First-principles data

Ba3TaTi2O9 (P4/mmm), -4.5% uniaxial strain along [100] by revPBE → magnetic moment 0.00 μB/atom
orthorhombic O4 Ta1 Ti1 (Cmmm), -1.5% biaxial strain parallel to (100) by WC → magnetic moment 0.09 μB/atom
Li2VSe2 (I222) by DFT (PBE) → magnetic moment 0.48 μB/atom
trigonal Re2 S3 Te1 (P3m1) by PBE+D3(BJ) → magnetic moment 0.08 μB/atom